First-principles data

crystal  space group  system  functional  DOS within ~0.4 eV of E_F [states/eV per atom]
Pt₆Ta₅Ti  #10  external pressure of 12 GPa  DFT-PBE  0.616
MgHgTe10  C2/m  -  DFT-PBEsol  0.332